- TaNbBi2 (space group Imm2), (010) surface, 3.9 Å film: WC (remark: doubtful: it includes the strain energy of another functional's geometry) surface formation energy 1.0 J/m^2